Calculated properties

α-cristobalite SiO2(101) with 4.9 single silanols per nm², band of the wag of NH2 bonded to Hf (mixed with the Hf-N stretch of NH2 bonded to Hf; one mode per cell) at the reacting site after the step O-HfCl3* + NH3 → O-HfCl2(NH2)* + HCl (earlier: HfCl4 binds at O-H and loses Cl as HCl), 1.6 nm² cell by r²SCAN+rVV10 (remark: such values missed their lab check in r2SCAN+rVV10; the product may have lower forms; less sure, as it couples to atoms that were held) → harmonic wavenumber 528 cm-1, harmonic wavenumber with D in place of H 412 cm-1
β-Si3N4(0001) with 6.0 NH2 and 6.0 NH per nm², band of the scissor of NH2 bonded to Si (6 modes per cell) at the reacting site after the step N-MoF5* + N2H4 → N-MoF4(NHNH2)* + HF (earlier: MoF6 binds at N-H and loses F as HF; one surface proton had also moved), 1.5 nm² cell by DFT (PBEsol) (remark: such values missed their lab check in r2SCAN+rVV10; the product may have lower forms) → harmonic wavenumber (intensity-weighted mean) 1500 cm-1
alpha-Al2O3 (R-3c), C on Al's site next to a vacancy of O, charge +1, C1 symmetry, local vibrational mode: the 2nd highest of 2, mainly a stretch of O-C by HSE06 at r²SCAN's lattice (remark: its lab check passed, but had no case like this) → harmonic wavenumber 1123 cm-1
Si(001)-2×1 with adsorbed H on all spectator sites, band of the antisymmetric deformation of GeH3 bonded to Ge (2 modes per cell) at the reacting site after the step GeH4(g) → GeH3* + H* (at the two atoms of one dimer (bare Si and bare Ge)), 2.4 nm² cell by rev-vdW-DF2 (remark: the product may have lower forms) → harmonic wavenumber (intensity-weighted mean) 847 cm-1
H–Ge(100)(2×1) with one Ge–H bond per dimer atom, band of the Ge-H stretch of GeH bonded to three Ge (one mode per cell) at the reacting site before the step Ge-H* + SiMe3(NMe2) → Ge-SiMe3* + HNMe2, 1.3 nm² cell by DFT (PBEsol) → harmonic wavenumber 1997 cm-1
gaseous W(O)H, name: hydridooxotungsten by ωB97X-D3(BJ) → harmonic wavenumber (mode 1 of 3 in ascending order) 550 cm-1, harmonic wavenumber (mode 2 of 3 in ascending order) 1053 cm-1, harmonic wavenumber (mode 3 of 3 in ascending order) 1872 cm-1
monoclinic HfO₂ (P2₁/c), boron dopant on a hafnium site, charge -1, C1 symmetry, local vibrational mode: the 3rd highest of 3, mostly of atoms other than the defect's B by HSE06 at r²SCAN's lattice (remark: its lab check passed, but had no case like this) → harmonic wavenumber 977 cm-1
4H-SiC, defect pair of a boron dopant on a silicon site and a native carbon interstitial, 4H polytype, charge +1, Cs symmetry, local vibrational mode: the 2nd highest of 5 by HSE06 at r²SCAN's lattice → harmonic wavenumber 1151 cm-1